First-principles data

At the PBEsol on r2SCAN geometries level, Zr_W substitutional defect in amorphous W50Si20N30 (mean over sites) (remark: not checked against measurements; a learned potential made the glass) shows a substitutional defect formation energy (bulk Zr and bulk W reservoirs) of -1.55 eV. According to TASK, In_Hf defect near the interface between amorphous HfO2 and the amorphous InGa3Zn2O8 beneath it (0.4 Å into the amorphous HfO2 from interface 1, at a site bonded to 6 O) (remark: one site in one model; involves a charge at which the stack's own anions bond to each other; not converged with the cell's size; the same calculation in HSE06 missed its lab check) has a (+1/-1) charge transition level above the VBM of amorphous InGa3Zn2O8 of 0.76 eV. At the r2SCAN+rVV10 level, monolayer NbOBr2 (NbOI2 type) (at +2% strain along the halogen-bridged axis with the other axis held, uniform polarization reversal at fixed lattice, at the transition state) (remark: not checked against measurements) shows a d_min(Nb–O) for Nb with CN = 6 of 1.83 Å, a longest Nb–O bond distance at the 6-coordinate Nb site of 2.04 Å, a d_min(Nb–Br) for Nb with CN = 6 of 2.59 Å and a longest Nb–Br bond distance at the 6-coordinate Nb site of 2.69 Å. According to harmonic transition-state theory on RPBE//rev-vdW-DF2, the reaction Pt(CH3)2(CO)2* → Pt(CH3)(CO)2* + CH3* on Si-terminated PtSi(011) (axes b < a < c) precovered with 2.5 H per nm² (1.58 nm² cell) (remark: may be too fast, as any rise to the separated fragments isn't counted) has a log₁₀ of the reaction probability per gas-surface collision at 300 °C, without blocking by the layer of -7.4.